crystal  space group  theory  remark  bulk modulus B [GPa]
Cd3Sn2PbAs3Sb3  Cm, #8  r2SCAN meta-GGA  -  43
FePt4Ni7  P-1, #2  EAM (force field)  -  198
Pt4NiCo5  Cmmm, #65  r2SCAN meta-GGA  -  224
In3GaAs2SbP  C2, #5  MACE-MPA-0 (machine-learned potential)  -  52
Lu2Ge2O7  C2/m, #12  DFT (PBEsol)  -  137
Rh4CoNi4  I4/mmm  PET-OMat-S (machine-learned potential)  -  197
Mg4Hf4SbAs3  Amm2, #38  DFT (PBEsol)  -  83
Zr3Co2Cu3  P-62m, #189  EAM (force field)  doubtful: it relaxed to a cell whose proportions differ from the given one's by over 8%  136
Sn2SeSO10  C2, #5  r2SCAN meta-GGA  -  63
Y2SiS  I41/amd, #141  HISS  -  80
CdHg2Se3  Cc, #9  PET-OMAD-S (machine-learned potential)  -  50
CaPdGa2Si  C2, #5  DFT (PBEsol)  -  89
InGaSb2  P3m1, #156  DFT (PBEsol)  -  46
Ca2YAu2AgIn3  Amm2, #38  MACE-MPA-0 (machine-learned potential)  -  54
Ga4As2PBi  P-42m, #111  SG4  -  63
ZrNb3Fe4P4  Pm  DFT (PBEsol)  -  256
PdPtNi2SiGe  P21/m, #11  MACE-MPA-0 (machine-learned potential)  -  168
Ca4Pb6As6O24BrCl  P-3, #147  DFT (PBEsol)  -  64
MgScRhZn  F-43m, #216  MACE-MPA-0 (machine-learned potential)  -  84
Sb4SiSe4S4  Imm2, #44  DFT (PBEsol)  -  37
YPd4Sb2  P42/mnm, #136  SevenNet-0 (machine-learned potential)  -  120
ZrTi3Pd12  P-3m1, #164  EAM (force field)  -  142
Rb2LaOsO6  Fm-3m, #225  MACE-MPA-0 (machine-learned potential)  -  102
Co4Ni3Pd  P-6m2, #187  EAM (force field)  -  173